Calculated properties

r2SCAN meta-GGA predicts that Ba4Bi2O9 in P-1 has a distance to the next valence band of 0.05 eV.

r2SCAN meta-GGA gives NbPtGa in F-43m a distance to the next valence band of 0.00 eV.

r2SCAN meta-GGA gives NaLi2RhCl6 in R3 a distance to the next valence band of 0.01 eV.

r2SCAN+rVV10 gives RbNaMoS4 in P21/m a distance to the next valence band of 0.02 eV.

r2SCAN+rVV10 gives HgZr2I4 in C2/m a distance to the next valence band of 0.28 eV.

r2SCAN meta-GGA predicts that Na4SnS4 in P-421c has a distance to the next valence band of 0.00 eV.

r2SCAN meta-GGA predicts that RbThTcN4 in P21/m has a distance to the next valence band of 0.00 eV.

r2SCAN meta-GGA predicts that LaAlH6 in R-3m has a distance to the next valence band of 0.30 eV.

r2SCAN meta-GGA predicts that Rb2MgSnF6 in Fm-3m has a distance to the next valence band of 2.81 eV.

r2SCAN+rVV10 predicts that KLu(C2O4)2·4H2O in I41/a has a distance to the next valence band of 0.00 eV.

r2SCAN meta-GGA gives LaBSe3 in Pna21 a distance to the next valence band of 0.00 eV.

r2SCAN+rVV10 gives Cs4CuAuP2 in C2/m a distance to the next valence band of 0.78 eV.

r2SCAN+rVV10 predicts that thallous thiocarbonate (Tl2CS3) in C2/c has a distance to the next valence band of 0.01 eV.

r2SCAN meta-GGA predicts that LaBi2O4At in P4/mmm has a distance to the next valence band of 0.70 eV.

r2SCAN meta-GGA predicts that Ca3Al2N4 in P212121 has a distance to the next valence band of 0.00 eV.

r2SCAN meta-GGA gives Cu3Mg2SbO6 in R-3c a distance to the next valence band of 0.00 eV.